Zn2HfGeO6 [R3]
functional: DFT (PBE)
remark: doubtful: it includes the strain energy of another functional's geometry
energy of mixing from ZnHfO3 and ZnGeO3 in the R3c structure: -5.959 meV/atom